Simulation summary

tungsten diselenide (P42/mnm) by LDA -> density of states within about 0.2 eV of the Fermi level 0.640 states/eV per atom
TaRu3 (Pm-3m), +1% uniaxial strain along [110] by r²SCAN -> density of states within about 0.2 eV of the Fermi level 1.066 states/eV per atom, mean Fermi velocity 5.010 10⁵ m/s
α-Zr (P63/mmc), -1.5% biaxial strain in the (10-10) plane by PW91+SOC -> density of states within about 0.2 eV of the Fermi level 1.040 states/eV per atom
InBNSb (P3m1) by LDA -> density of states within about 0.2 eV of the Fermi level 0.124 states/eV per atom, shear modulus (Hill average) 51.11 GPa, Young's modulus (Hill average) 131.5 GPa, elastic constant C11 187.3 GPa, elastic constant C12 73.90 GPa, elastic constant C13 38.89 GPa